Calculated properties

- K2PbZr3O8 (space group R3m): r2SCAN mean K Bader volume 21.0 Å³, mean Pb Bader volume 31.2 Å³, mean Zr Bader volume 10.5 Å³, mean O Bader volume 16.5 Å³